First-principles data

| crystal | case | method | remark | N(Ti–O)/A across the electrode/oxide interface [per nm²] | arithmetic mean of the Ti-O bond lengths linking the electrode to the oxide [Å] |
|---|---|---|---|---|---|
| amorphous HfO2 layer between Ti3AlC(001) electrodes | interface 1 | r2SCAN | one small model of the interface | 6.5 | 2.14 |